Simulation summary

Task: estimate the r2SCAN molecular dynamics result for the recoil ejection of Cl from the surface of initially bare Ge(100), with buckled dimers (p(2×2)), then modified (added Cl: 6.3 per nm²) (kick along the outward normal to the Cl atom, which has 1 Cl-Ge bond to the surface and is outermost, 1.28 nm² cell at 0 K, one trajectory after a recoil of 4.026 eV).
Answer: rise of the Cl (at 13.21 fs) 0.58 Å, rise of the Cl (at 25.29 fs) 1.02 Å, rise of the Cl (at 43.78 fs) 1.54 Å, rise of the Cl (at 68.38 fs) 2.05 Å and rise of the Cl (at 99.64 fs) 2.54 Å